Computed values

Q: What does r²SCAN give for In_Ga in GaAgSTe (Cc) (substituted fraction x = 1/8)?
A: The lattice parameter a is 8.582 Å, the lattice parameter b is 8.613 Å, the cell length c is 6.965 Å, the doped-site bond distance d_avg, averaged over the 4 nearest neighbours is 2.637 Å and the atomic volume change ΔΩ/Ω0 is 1.484 %.

Q: What does r2SCANh give for FeCr3Mn2O8 (R-3m)?
A: The calculated widest gap in the density of states around EF is 1.954 eV, the calculated HOMO-LUMO energy gap ΔEHL is 1.954 eV and the maximum local spin moment is 4.149 μ_B.